Computed values

When Li2CPN (Fmm2) is calculated with DFT-PBE (remark: doubtful: it includes the strain energy of another functional's geometry), the alloy formation enthalpy from the I4/mmm parent compounds Li2CN2 and Li2CP2 is 60.75 meV/atom.